Simulation summary

Q: What does scalar-relativistic r²SCAN give for the O + Pd system (two neutral atoms in free space) (lowest electronic state found, relative to the separate atoms) (remark: not checked against measurements)?
A: The interaction energy at a separation of 0.2 Å is 6996.0 eV, the interaction energy at a separation of 0.25 Å is 4349.0 eV, the interaction energy at a separation of 0.3 Å is 2832.2 eV, the interaction energy at a separation of 0.35 Å is 1931.4 eV, the interaction energy at a separation of 0.4 Å is 1372.7 eV and the interaction energy at a separation of 0.45 Å is 1004.0 eV.